DFT results

According to PET-OMat-S (machine-learned potential), K2GeBr6 (space group P21/c, no. 14) has an enthalpy of formation of -1.21 eV atom⁻¹. At the MACE-MPA-0 (machine-learned potential) level, LiBa3Ru2O9 (space group P63/mmc) (remark: not the ground state) shows an enthalpy of formation of -2.03 eV atom⁻¹.